Simulation summary

We ran PBE+D3(BJ) on a freestanding sheet of Sn<sub>2</sub>Pt<sub>2</sub>S<sub>7</sub>Se in Cm (1 layer) and found that its CBM effective mass is 0.59 m_e.
We ran revPBE+D3(BJ) on the cadmium indium gallium oxide CdInGaO<sub>4</sub> in Imma and found that its CBM effective mass is 0.17 m_e.
We ran DFT (PBE) on Cd<sub>2</sub>SiGeO<sub>6</sub> in R-3 and found that its CBM effective mass is 0.20 m_e.
We ran PBE+D3(BJ) on a freestanding sheet of BiSbS<sub>3</sub> and found that its CBM effective mass is 0.16 m_e.
We ran DFT (PBEsol) on the scandium copper aluminum oxide ScCu<sub>2</sub>AlO<sub>4</sub> in C2/m and found that its CBM effective mass is 0.66 m_e.
We ran DFT-LDA on the zinc cadmium selenide ZnCd<sub>4</sub>Se<sub>5</sub> in Cm and found that its CBM effective mass is 0.06 m_e.
When a freestanding sheet of BN in Fmm2 (3 layers) is calculated with rev-vdW-DF2, the CBM effective mass is 0.43 m_e.
We ran DFT (PBEsol) on Sc<sub>2</sub>GeSiO<sub>7</sub> in Cm and found that its CBM effective mass is 2.20 m_e.
We ran GLLB-SC on cubic CsPbBr<sub>3</sub> and found that its CBM effective mass is 0.25 m_e.
When a sheet of CuI in P3m1 (2 layers) is calculated with PBE+D3(BJ), the CBM effective mass is 0.30 m_e.
We ran DFT (PBEsol) on the potassium sodium nitride K<sub>2</sub>NaN<sub>9</sub> in C2/m and found that its CBM effective mass is 1.41 m_e.
We ran DFT (r2SCAN) on Hf2TiSnO8 in P2 (remark: doubtful) and found that its CBM effective mass is 1.37 m_e.
We ran WC on the barium calcium arsenide BaCa<sub>2</sub>As<sub>2</sub> in Cmc2<sub>1</sub> and found that its CBM effective mass is 0.32 m_e.
We ran DFT (PBEsol) on the cesium rubidium silver iodide CsRbAg<sub>4</sub>I<sub>6</sub> in Amm2 and found that its CBM effective mass is 0.26 m_e.
We ran DFT (r2SCAN) on a sheet of Sn2PtS3Se3 in Cm (1 layer) and found that its CBM effective mass is 1.00 m_e.
When Cs<sub>2</sub>NaLiSiO<sub>4</sub> in P1 is calculated with DFT (PBE), the CBM effective mass is 0.44 m_e.
When Ag<sub>8</sub>SO<sub>3</sub> in F-43m is calculated with DFT (PBEsol), the CBM effective mass is 0.45 m_e.
We ran DFT (PBEsol) on the yttrium indium oxide Y<sub>7</sub>InO<sub>12</sub> in Pm and found that its CBM effective mass is 0.85 m_e.
We ran GLLB-SC on MoSeTe in P-3m1 and found that its CBM effective mass is 0.55 m_e.
When the magnesium mercury cadmium telluride MgHgCd<sub>2</sub>Te<sub>4</sub> in I-4 is calculated with DFT (r2SCAN), the CBM effective mass is 0.10 m_e.
When a sheet of SnO in Pmn21 (2 layers) is calculated with GLLB-SC, the CBM effective mass is 0.46 m_e.
We ran DFT (PBE) on Cs₂H₆Mn in Fm3̄m and found that its CBM effective mass is 3.54 m_e.
We ran DFT (PBE) on ScAlO3 in R3c (remark: doubtful) and found that its CBM effective mass is 2.80 m_e.
We ran DFT (PBEsol) on Mg<sub>2</sub>GeSiN<sub>4</sub> in P2<sub>1</sub> and found that its CBM effective mass is 0.30 m_e.